Simulation summary

At the r²SCAN level, YPd3Au3 (R-3) shows an imaginary part of the interband dielectric function at 3 eV of 12 and an imaginary part of the interband dielectric function at 5 eV of 7.1.
At the r²SCAN+rVV10 level, CsPbScCl$_6$ (P312, #149) shows an E_above_hull of 65 meV per atom, an E$_{coh}$ of 3.89 eV/atom, a mass per unit volume of 3.12 g cm⁻³ and a ΔE$_f$ with SOC of -2.080 eV/atom.
According to r²SCAN, RuS3O9 (Cc) has an effective mass of electrons at an angle of 5° to the normal of the (100) plane of 1.2 mₑ and a conduction-band effective mass along b of 42 mₑ.
At the r²SCAN level, TbIrSi (Pnma, #62) shows a CIELAB lightness L* of 70, an a* (CIELAB colour) of -1, a b* coordinate in CIELAB colour space of -1 and a chroma C* of 1.
According to r²SCAN, SrCaMgSi2O7 (P21) has a minimum Si–O interatomic distance of 1.60 Å, a minimum Mg–O interatomic distance of 1.93 Å, a minimum Ca–O interatomic distance of 2.39 Å and a minimum Sr–O interatomic distance of 2.54 Å.
According to r²SCAN, Sc$_3$Rh$_2$Ga$_3$Ge (P$\bar{6}$2m, #189) has a wavelength of the dip in reflectivity of 400 nm and a reflectivity at the dip wavelength of 49 %.
According to r²SCAN+U, Sr$_2$Ni(SeO$_3$)$_2$Cl$_2$ (P2$_1$/c, #14) has an absolute value of eQV_zz/h at the nickel nucleus of 16.6 MHz, a highest Ni NQR frequency of 8.31 MHz, a main component V$_{zz}$ of the EFG tensor at Se of -35.4 ×10²¹ V/m², an EFG asymmetry parameter η at the Se site of 0.11, a main component V$_{zz}$ of the EFG tensor at Cl of 7.69 ×10²¹ V/m² and an EFG asymmetry parameter η at the Cl site of 0.60.
According to r²SCAN, Zr$_2$Rh$_5$Ga (Pbam, #55) has an absolute value of eQV_zz/h at the gallium nucleus of 14.2 MHz and a highest Ga NQR frequency of 7.93 MHz.
According to r²SCAN, Li$_2$LaIO$_6$ (R$\bar{3}$, #148) has an ab-plane hole mass of 5.0 mₑ and an effective mass of holes in the c direction of 2.0 mₑ.
At the r²SCAN level, La3AuC (C2/m) shows an elastic stiffness constant C$_{46}$ of 3.7 GPa.
According to r²SCAN, YbCo$_6$Ge$_6$ (P6/mmm, #191) has a mass per unit volume of 9.18 g cm⁻³.
At the r²SCAN level, BaPd5P3 (Cmcm) shows a main component V$_{zz}$ of the EFG tensor at Ba of 8.01 ×10²¹ V/m², an EFG asymmetry parameter η at the Ba site of 0.09, an absolute value of eQV_zz/h at the barium nucleus of 45.7 MHz and a highest Ba NQR frequency of 22.9 MHz.
At the HSE06 level, MgPaUO6 (P-31c) shows a theoretical minimum direct band gap of 3.77 eV.
According to HSE06, Cs2Ag2ZrSe4 (C222) has a theoretical E$_{gap}$ of 2.7 eV.
According to r²SCAN+U+rVV10, MnGa$_2$I$_4$Br$_4$ (C2/m, #12) has a m$_e$*[100] of 0.44 mₑ, a conduction-band effective mass along b of 0.84 mₑ and an effective mass of electrons along the ab-plane normal of 2.3 mₑ.
According to r²SCAN, Cu$_2$AlS$_3$ (Cc, #9) has an average net Bader charge per Cu atom of 0.61 e, an average net Bader charge per Al atom of 2.33 e and an average net Bader charge per S atom of -1.18 e.